Simulation summary

compound & space group & case & theory & lowest optical phonon at the zone centre (negative if imaginary) [cm⁻¹] \\
\hline
Cd$_3$ZnTe$_3$S & Pmm2 & - & GGA-PBEsol & 29.68 \\
SrMgCu$_2$Ag$_2$ & P-3m1 & with the lattice vectors of SrMgCu$_2$Zn$_2$ & GGA-PBEsol & 55.52 \\
PdAu$_2$Sn$_4$ & R-3m & uniaxially strained by +3% along [0001] & GGA-PBEsol & 27.78 \\
GaAl$_4$N$_2$As$_3$ & R3m & (0001) plane strained biaxially by +0.75% & GGA-PBEsol & 46.45 \\
Ba2Bi3 & Immm & -2% biaxial strain in the (001) plane & GGA-PBEsol & 34.25 \\
WGeSi & P-62m & - & HSE & 17.72 \\
Ta3Pt4 & I4/mmm & - & GGA-PBEsol & 71.61 \\
VSe$_2$ & R3m & - & LDA & 132.8 \\